formula & symmetry & theory & formation energy [eV per atom] \\
\hline
CsRbNa2Ti2O6 & Amm2 & r²SCAN & -2.66 \\